formula, case, theory, remark, minimum internuclear distance at a collision energy of 300 eV [angstrom], minimum internuclear distance at a collision energy of 1000 eV [angstrom], minimum internuclear distance at a collision energy of 3000 eV [angstrom]
isolated neutral Sc–Os diatomic system, "lowest-lying state found, central collision (b = 0), energy in the centre-of-mass frame", scalar-relativistic Hartree-Fock, not checked against measurements, 0.846, 0.625, 0.4451